Q: What does r2SCAN give for NbP2 (C2/m)?
A: The compression modulus is 160 GPa.

Task: estimate the r2SCAN result for ZnAu3 (Cmce).
Answer: compression modulus 145 GPa

Task: estimate the r2SCAN+rVV10 result for TiSi2O6 (C2).
Answer: compression modulus 26 GPa

Q: What does r2SCAN give for Bi2CoHf6 (P-62m)?
A: The compression modulus is 122 GPa.

Q: What does r2SCAN give for FeCoGa (P-3m1)?
A: The compression modulus is 156 GPa.

Q: What does r2SCAN give for Cu5Pd5Y2 (Pmmm)?
A: The compression modulus is 139 GPa.

Task: estimate the r2SCAN result for Tl3AgBa (I4mm).
Answer: compression modulus 38 GPa

Q: What does r2SCAN give for ZnPt3Tb4 (Pm)?
A: The compression modulus is 97 GPa.

Task: estimate the r2SCAN+D4 result for monoclinic GeAs.
Answer: compression modulus 32 GPa

Task: estimate the PBEsol result for SnTiSb (Fddd).
Answer: compression modulus 95 GPa

Q: What does r2SCAN give for SrEuMnO4 (I4mm)?
A: The compression modulus is 146 GPa.

Task: estimate the r2SCAN result for PdSr2Ge (Amm2).
Answer: compression modulus 40 GPa